Computed values

Crystal & Symmetry & Case & Theory & Result \\
\hline
BeZnSeTe & R3m & +4.5% uniaxial strain along [1-100] & r2SCAN+D3(BJ) & theoretical lowest direct bandgap 1.632 eV \\
rhombohedral CaMgSe$_2$ & R3m & - & PET-OMat-S (machine-learned potential) & bulk modulus B 36 GPa \\